Computed values

Crystal	Space group	System	measured	Method	Remark	Result
In₄TeSeS₂	P3m1	biaxially strained by -1.5% in the ordered crystal's own (0001) plane	-	PBE+D3(BJ)	-	length of lattice vector a 3.976 Å; unit cell dimension c 16.72 Å
TaNb3	Fm-3m	(110) surface, 4.7 Å film	-	PBEsol	-	density of states N(E) averaged over approximately EF ± 0.2 eV 1.421 states/eV per atom
Co₂SrAs₂(101) surface	I4/mmm	film thickness 3.7 Å	-	PBEsol	doubtful	vacuum work function 4.42 eV
AlCuTi(112̄0) surface	P3m1	film thickness 5.6 Å	-	EAM (force field)	-	surface energy γ 1.42 J/m2
silica	Fddd	neutral missing Si atom, 36-site supercell	undoped SiO2 (amorphous, fused silica): band gap 9.0 eV (298 K)	PBEsol	-	theoretical widest band gap in the vicinity of the Fermi level 3.820 eV; theoretical gap between the highest occupied and lowest unoccupied levels 0.470 eV
TiNiCl₆	R3	-	-	PBEsol	-	maximum spin magnetic moment on a single atom 1.386 μ_B
Ti₇WN₈	P3̄m1	neutral O at an interstitial site, 32-site supercell	-	SCAN	-	density of states N(E) averaged over approximately EF ± 0.4 eV 0.419 states/eV per atom
SnPbSSe	R3m	neutral Sn on the S site, 28-site supercell	-	LDA	-	theoretical gap between the highest occupied and lowest unoccupied levels 0.000 eV